Computed values

crystal; space group; system; functional; remark; result
diffusion of the Ni vacancy along the coincidence interface of Si-terminated NiSi2(111) with O-terminated α-quartz SiO2(0001); -; domain-matched at 7:4 surface unit cells, 19.1° twist, SiO₂ carrying strains of 2.4% and 2.4%; PBEsol; "the same calculation in r2SCAN missed its lab check; an idealized interface; may depend on the cell's width"; defect segregation energy with respect to bulk NiSi₂ (negative = bound) -1.60 eV
all-amorphous Al₂O₃-on-InGaZnO₄ stack; -; "added F atom (bonded to 1 Al at 1.74 Å and 1 Ga at 1.93 Å with an angle of 112°; 1.0 Å into the amorphous Al2O3 from the interface) at an O vacancy with added 2 F (charge 0; 2.4 Å into the amorphous Al2O3 from the interface) in a stack"; r2SCAN ΔSCF on HSE06 geometries; "atoms' shifts narrowly missed their lab check; one small model of the interface"; core-level F 1s binding energy (on a scale that puts the mean O 1s line of the amorphous Al2O3 at 531 eV, calibrated to one measured line of each element) 686.74 eV
orthorhombic antimony trisulfide; -; point defect Sn_{S}, Wyckoff 4c, CN = 3 (Sb), d_avg = 2.75 Å, μi = μi(elemental phase); r2SCAN+rVV10 with HSE06 band edges; not checked against measurements; "defect formation energy E^f for a mid-gap Fermi level 1.56 eV; lowest-formation-energy charge state at midgap 0.00 e"
initially bare Ir(100), after adsorbing 0.9 I per nm²; -; reaction 1/2 I2(g) → I(surface), 1.18 nm² cell; rev-vdW-DF2//r2SCAN+rVV10; r2SCAN+rVV10 missed its lab check; average ΔE of reaction over the coverage range from zero to the present coverage -2.43 eV
Al (aluminum); Fm3̄m; point defect Arᵢ, minimum-energy Ar_Al kick-out configuration, Ar adjacent to 15 Al, Al host atoms displaced from lattice sites, Ar from Ar gas; r2SCAN+rVV10 on rescaled r2SCAN geometries; "not checked against measurements; the small cell strains the interstitial, raising its energy"; "heat of solution without zero-point correction 8.29 eV; energy of dissolution (r2SCAN ZPVE included) 8.32 eV"
C (carbon); Fd3̄m; Be_{C}–Mg_{C} center, charge 0, spin 1, about C3v symmetry, nucleus: Mg with 1 Be at 1.90 Å and 6 C at 2.00 to 2.18 Å, part of the defect, 2.0 Å from the atom with the most spin; DD-PBE0 on HSE06 geometries; -; "e²qQ/h for ²⁵Mg -16.8 MHz; ∫(ρ↑ − ρ↓) dV over the atom's Voronoi cell 0.096 electrons"
the reaction SiClN(CH3)2* → N(CH3)2* + SiCl* on Sc/Si-terminated ScSi(010) (axes c < a < b); -; -; rev-vdW-DF2; "this method missed its lab check; further bonds break past the saddle"; forward barrier Ea,fwd, referenced to the adsorbed reactant 0.63 eV
amorphous Ga-Zn oxide (Ga:Zn = 5:1); -; "O atom (bonded to 3 Ga; 3.76 Å from the defect) at interstitial H (charge -1; as a hydroxyl; nearest metals Ga at 2.4 Å, Ga at 2.6 Å, Zn at 2.7 Å, Ga at 3.0 Å and Ga at 3.2 Å)"; r2SCAN; "such values missed their lab check; a learned potential made the glass; metals trap two of the electrons; includes a lasting rearrangement of the glass"; "¹⁷O C_Q -5.22 MHz; η (EFG) 0.87"
intact Si–O bond near the interface between HfSiO₄ and Si(001); -; 0.1 Å into the Si from interface 1, the upper (001) face of Si against HfSiO4, total charge 0, reaction: Si-O + H2 → Si-H + H-O; r2SCAN+rVV10 + transition-state theory with a kT/h prefactor; "one path at one site in one model; not checked against measurements"; "base-10 logarithm of the zero-point-corrected forward rate in s⁻¹ at 125 °C -15.1; base-10 logarithm of the zero-point-corrected forward rate in s⁻¹ at 400 °C -3.4; log10(k_rev/s⁻¹) with zero-point energy correction at 125 °C 1.2; log10(k_rev/s⁻¹) with zero-point energy correction at 400 °C 6.2"
amorphous Ga-Zn oxide (Ga:Zn = 1:1); -; "O atom (bonded to 3 Ga; 2.94 Å from the defect) at interstitial H (charge +1; as a hydroxyl; nearest metals Zn at 2.3 Å, Ga at 2.6 Å, Ga at 2.6 Å, Zn at 2.6 Å and Zn at 2.7 Å)"; r2SCAN; "not checked against measurements; a learned potential made the glass; without the cell's charged background, about 0.2 eV higher per unit of positive charge; with the core hole its sign may differ"; "initial-state O 1s core-level shift (CLS) from the mean O binding energy in the defect-free film 0.57 eV; change in the atom's initial-state O 1s binding energy on introducing the defect 0.10 eV"
antipolar orthorhombic (Pbca) Hf0.5Zr0.5O2 with Eu on 12.5% of the cation sites and compensating vacancies on 3.12% of the O sites; -; stress-free, one quasi-random Hf14Zr14Eu4O62 cell; r2SCAN; not checked against measurements; "pseudocubic lattice parameter, shortest axis 5.089 angstrom; middle pseudocubic lattice parameter 5.153 angstrom; longest edge of the pseudocubic cell 5.283 angstrom"
amorphous form of In₂O₃; -; In atom (bonded to 6 O at 2.09 to 2.54 Å) (the higher in coupling of 2 such), quenched sample no. 5, free of defects; r2SCAN with semicore states; "such values missed their lab check, which had only other elements; a learned potential made the glass"; C_Q(¹¹⁵In) 306 MHz
AlMo₃; Pm3̄n; vacancy-assisted Pt migration, Mo-site substitutional–vacancy pair, vacancy also on the Mo site; optB86b-vdW on r2SCAN geometries; "the same calculation in r2SCAN missed its lab check; an upper bound"; activation energy of diffusion at a fixed vacancy concentration 2.33 eV
A-type lanthanum oxide; -; Hf_{La}–Hᵢ center, q = 0, 4-fold coordinated O site, host O–La bond lengths 2.37–2.45 Å; r2SCAN; such values missed their lab check; "O 1s EB(defective) − EB(pristine) in the initial-state picture for an atom 1.2 Å from the defect centre 0.18 eV; O 1s EB(defective) − EB(pristine) in the initial-state picture for an atom 2.0 Å from the defect centre -0.32 eV; mean initial-state O 1s binding energy shift of 2 atoms at 2.8 Å from the defect centre, relative to the pristine crystal 0.20 eV; mean initial-state O 1s binding energy shift of 2 atoms at 3.1 Å from the defect centre, relative to the pristine crystal 0.01 eV; mean initial-state O 1s binding energy shift of 2 atoms at 3.6 Å from the defect centre, relative to the pristine crystal 0.30 eV; O 1s EB(defective) − EB(pristine) in the initial-state picture for an atom 4.3 Å from the defect centre 0.33 eV"
MoP; P-6m2; In migration by the vacancy mechanism, on Mo's site, paired with a vacancy of Mo; r2SCAN; a structure wasn't relaxed in its final electronic state; "Bader charge on In at the saddle point 0.98 e; In magnetic moment at the saddle point 0.01 Bohr magnetons; defect relaxation volume in the saddle-point configuration 14.7 Å^3; d_min(In-P) at the TS 2.57 angstrom; d_min(In-Mo) at the TS 3.13 angstrom"
HfZrO₄ (HZO); Pc; point defect Au_{Hf}, polar orthorhombic phase, Hf and Zr in alternate (001) planes, charge 0, spin 1/2, about C1 symmetry, nucleus: O with 2 Zr at 2.07 to 2.16 Å and 1 Hf at 2.12 Å, 4.45 Å from the atom with the most spin; DD-PBE0 on HSE06 geometries; -; "isotropic part of the ¹⁷O hyperfine tensor -17.2 MHz; anisotropic ¹⁷O hyperfine coupling constant b (A∥ = a + 2b) -7.72 MHz; e²qQ/h for ¹⁷O -1.62 MHz; ∫(ρ↑ − ρ↓) dV over the atom's Voronoi cell 0.048 electrons"
α-cristobalite SiO2(101) with 4.9 single silanols per nm²; -; etch step (*NH)Si(CH3)3 + HCl(g) → *NH2 + SiCl(CH3)3(g) (HCl breaking the last Si-N back bond), 1.63 nm² cell; HSE06-D3(BJ)//r2SCAN+rVV10 with a CCSD(T) cluster correction; not checked against measurements; "E(separated products) − E(separated reactants) -0.17 eV; ΔE (separated reactants → adsorbed products) -0.65 eV; energy required to desorb the volatile reaction product 0.48 eV"
aqueous-phase Si-N cleavage by HF + H₃PO₄ in Si(NH₂)F₂-NHSiH₃ (SiN cluster model); -; 3 additional explicit water molecules, 1 M preassociated etchant, associative pathway; LC-ωPBE-D3(BJ)/SMD//B3LYP-D4; this method missed its lab check; "ΔG(INT4) vs. separated reactants (adduct, 25 °C) -24.2 kJ mol⁻¹; Gibbs energy of the fifth transition state relative to the separated reactants (Si-O forms, 25 °C) -16.8 kJ/mol; Gibbs energy change from the separated reactants to the fifth intermediate (adduct) at 25 °C -86.0 kJ mol⁻¹; Gibbs energy of the sixth transition state relative to the separated reactants (Si-N breaks and H transfer, 25 °C) -38.2 kJ/mol; G(product complex) − G(separated reactants) at 25 °C -86.7 kJ mol⁻¹"
GeH4 adsorbed on bare In0.5Ga0.5As(110); -; coverage 0.69 per nm², intact; r2SCAN+rVV10; "this method missed its lab check; the alloy is an ordered stand-in"; E_slab+ads − E_slab − E_ads,free -0.35 eV
oxygen vacancy with an added fluorine atom near the interface of orthorhombic Hf₀.₅Zr₀.₅O₂(100) deposited on amorphous SiO₂; -; distance from interface 1 into the amorphous SiO₂: 1.9 Å; r2SCAN; "one site in one model; the defect moves or rebonds away from this site; a nearby site is lower; a lower state of another sort isn't counted; not checked against measurements"; binding energy (positive if bound) relative to interstitial F 5.9 Å into the amorphous SiO2 (Fermi level at the VBM of orthorhombic Hf0.5Zr0.5O2) 3.92 eV
wurtzite AlN with Fe on 25% of the cation sites; -; stress-free, one quasi-random Al36Fe12N48 cell; HSE06; "this method missed its lab check; an electronic state is unsure"; calculated band gap (counting any defect levels) 2.05 eV
GaN (gallium nitride); -; As_{N}–As_{N} center, total magnetic moment 0 μB for q = +2 and 1 μB for q = +1; HSE06 + one-dimensional multiphonon theory; "other routes probably dominate; such values missed their lab check badly, and real capture can be far faster"; "direct MPE electron capture cross section at 300 K (initial charge +2) 9.5e-21 cm²; direct MPE electron capture cross section at 150 K (initial charge +2) 2.5e-21 cm²; direct MPE electron capture cross section at 450 K (initial charge +2) 3.3e-20 cm²; electron capture coefficient Cn at 300 K by direct multiphonon capture, initial charge state +2 2.5e-13 cm³/s; local Arrhenius activation energy of the electron-capture cross-section σn at about 300 K, trap charge +2 before capture 0.07 eV"
alpha-quartz germanium dioxide; P3₁21; N_{O}–N_{O} center, charge 0, atom: N with 1 N at 1.50 Å and 2 Ge at 1.85 to 1.86 Å, part of the defect; PBEsol ΔSCF on r2SCAN geometries; such values missed their lab check; N 1s binding energy minus that of nitrogen substituting for oxygen in charge state -1 3.50 eV
surface reaction CH₃CH(CH₃)OH_ads → CH₃CH(CH₂)OH_ads + H_ads on Rh(111) with 9.9 × 10¹⁴ cm⁻² of preadsorbed F; -; A = 1.01 nm²; harmonic transition-state theory on r2SCAN+rVV10//rev-vdW-DF2; "the same calculation in rev-vdW-DF2 missed its lab check on clean surfaces' barriers; the slab's lower magnetic state isn't used; may be too fast, as any rise to the separated fragments isn't counted"; "base-10 logarithm of the forward reaction rate constant in s⁻¹ at 200 °C 5.5; base-10 logarithm of the forward reaction rate constant in s⁻¹ at 300 °C 6.8; base-10 logarithm of the forward reaction rate constant in s⁻¹ at 400 °C 7.7"
monoclinic zirconia; P2₁/c; Al_{Zr}–Ca_{Zr} center, charge state -3; r2SCAN; -; "Bader partial charge q on one oxygen atom lying 3.9 Å from the defect center -1.41 e; Bader partial charge q on one oxygen atom lying 4.0 Å from the defect center -1.35 e; Bader partial charge q on one oxygen atom lying 4.3 Å from the defect center -1.36 e"
m-hafnium oxide; -; Al_{Hf}–Al_{Hf} center, total magnetic moment 1 μB for q = -1 and 0 μB for q = -2, metastable configuration at q = -2; HSE06; "one charge is never the lowest (negative U); such energies were too low in their lab check"; vertical emission energy for radiative capture of an electron by the defect in charge state -1 2.51 eV
one Re atom on free-standing graphene with a divacancy whose 4 rim atoms are replaced by N and O in turn; -; where it lands; r2SCAN+rVV10; this method missed its lab check; absolute out-of-plane displacement from the sheet mid-plane 0.28 angstrom
an extra Pd atom in hydrogenated amorphous silicon nitride (SiN:H) with 20% H; -; charge -1, Fermi level at mid-gap, mean over cells' lowest sites; DD-PBE0 on r2SCAN geometries; "not checked against measurements; the glass is a bond-switching model; the guest binds to a flaw of the glass in some cells"; E_sol vs. isolated Pd atom -0.96 eV
[Co(HSO₄)(H₂O)₅]²⁺ in aqueous solution; -; "octahedral, singlet, ligand bound by 1 sulfuryl O, protonated at sulfuryl O; ligand, in any protonation state: sulfate"; ωB97M-V/SMD//B3LYP-D4 with no outer waters; -; "Wiberg bond order between Co and the ligand's sulfuryl O 0.39; lowest Co–O(H2O) WBI 0.34; largest Co–O(water) Wiberg bond index 0.38"
theta-alumina; -; F_{O}–Mg_{Al} center, charge -1, spin 1/2, on the O site with 3 Al at a mean 1.83 Å and the Al site with 6 O at a mean 1.93 Å, about C1 symmetry, nucleus: Al with 4 O at 1.74 to 1.84 Å, 2.63 Å from the atom with the most spin; HSE06; this charge is never the stable one; "e²qQ/h of ²⁷Al -7.41 MHz; quadrupole asymmetry parameter 0.50; ∫(ρ↑ − ρ↓) dV over the atom's Voronoi cell 0.174 electrons; Ns↑ − Ns↓ in the atom's PAW sphere 0.017 electrons; PAW-sphere p spin population of the atom 0.027 electrons; d contribution to the site's PAW-sphere spin magnetisation 0.015 electrons"
Pca2₁ HfO₂ with 6.25% Gd on cation sites, compensated by vacancies on 1.56% of O sites; -; (111) film, -2% biaxial strain, Hf₃₀Gd₂O₆₃ SQS cell, homogeneous polarization switching via the tetragonal phase; HSE06 on r2SCAN+rVV10 geometries; not checked against measurements; energy barrier to polarisation reversal, ΔEb 49.4 meV per formula unit
otherwise H-saturated Si(001)(2×1) containing SB steps without rebonding; -; reaction Si3H8(g) → SiH(SiH3)2* + H* (dissociative adsorption) at two neighbouring atoms of a step's edge (bare Si and bare Si), surface supercell of 4.73 nm²; r2SCAN+rVV10; "this method missed its lab check on barriers; a spin crossing wasn't calculated; its electronic state is in doubt"; "activation barrier relative to the adsorbed state 0.47 eV; TS energy vs. separated reactants 0.00 eV; activation energy of the reverse reaction starting from an intermediate 2.48 eV; energetic span of the reaction path (largest rise from any state to a later one) 0.47 eV"